Within rev-vdW-DF2//r²SCAN+rVV10, tricarbonyl(trimethylenemethane)ruthenium adsorbed on a full inhibitor layer of butylphosphonic acid (bound by BuPO3H2 + OH* → PC4H10O3* + H2O; 5.6 per nm²) on OH-covered Cu₂O(100) (5.6 bridging OH per nm²), a model for native Cu oxide (1.43 nm² cell) (remark: not checked against measurements) is found to have a molecular adsorption energy (negative if bound) of -0.32 eV.

W(CO)6 adsorbed on a full inhibitor layer of (dimethylamino)trimethylsilane (bound by SiMe3(NMe2) + H* → SiC3H9* + C2H7N; 2.7 per nm²) on a-Al₂O₃ with a surface OH coverage of 7.2 per nm² (1.11 nm² cell) was studied in rev-vdW-DF2//r²SCAN+rVV10 (remark: not checked against measurements; one patch of a glass that a learned potential made; the slab has a lower form), where its molecular adsorption energy (negative if bound) equals -0.54 eV.